{"compound": "NbPdGe", "space_group": "P-6m2", "system": "on the lattice of HfPdGe", "method": "PBEsol", "density of states within about 0.2 eV of the Fermi level [states/eV per atom]": 0.735, "mean Fermi velocity [10⁵ m/s]": 2.906, "Drude plasma energy (mean over directions) [eV]": 3.700, "Drude plasma energy (in the basal plane) [eV]": 3.486, "Drude plasma energy (along c) [eV]": 4.094, "resistivity times mean free path, ρλ (mean over directions) [10⁻¹⁶ Ω m²]": 12.67}
{"compound": "ordered In0.5Al0.5Sb", "space_group": "P-4m2", "method": "mBEEF", "computed band gap [eV]": 0.8}
{"compound": "Lu2NiZn", "space_group": "Fm-3m", "method": "PBEsol", "elastic Debye temperature [K]": 250.2}
{"compound": "HfAuCu4", "space_group": "F-43m", "system": "+2% biaxial strain in the (001) plane, other dimensions held", "method": "HSE06", "computed band gap [eV]": 0.0}
{"compound": "Ag2PS3", "space_group": "Imm2", "method": "HSE06", "lowest optical phonon at the zone centre (negative if imaginary) [cm⁻¹]": 44.12}
{"compound": "Ca2PdAu", "space_group": "Fm-3m", "system": "-1% biaxial strain in the (110) plane", "method": "WC", "density of states within about 0.2 eV of the Fermi level [states/eV per atom]": 0.467, "mean Fermi velocity [10⁵ m/s]": 6.819}
{"compound": "K2CdZnP2", "space_group": "P-6m2", "method": "PBEsol", "volume [Å³ per atom]": 26}
{"compound": "In5N2PAs2", "space_group": "R3m", "method": "LDA", "volume [Å³ per atom]": 22}
{"compound": "4H-ZnS", "space_group": "P63mc", "system": "+0.8% uniaxial strain along [0001]", "method": "Stillinger-Weber (force field)", "energy relative to the unstrained cell [meV/atom]": 0.254, "uniaxial stress, positive in tension [GPa]": 0.507}
{"compound": "PbTaO3", "space_group": "Pm-3m", "method": "r²SCAN", "volume [Å³ per atom]": 13}
{"compound": "Na2TaBiO6", "space_group": "R3", "system": "at 2 GPa", "method": "r²SCAN", "lattice constant a [Å]": 5.549, "lattice constant c [Å]": 13.74, "density [g/cm³]": 7.232, "mean distance to the nearest neighbour [Å]": 2.048, "shortest distance from O to its first shell of neighbours [Å]": 1.960, "longest distance from O to its first shell of neighbours [Å]": 2.311}
{"compound": "PtGe", "space_group": "P2_13", "method": "HSE06", "density of states within about 0.2 eV of the Fermi level [states/eV per atom]": 0.263}